Calculated properties

r2SCAN on HSE06 geometries run on monoclinic HfO₂ in P2₁/c, vanadium substituting for hafnium, charge +2, spin 1/2, about C1 symmetry, nucleus: Hf with 7 O at 2.01 to 2.29 Å, 2.14 Å from the atom with the most spin (remark: a lower, rearranged state exists) finished: Voronoi spin population of the atom = -0.011 electrons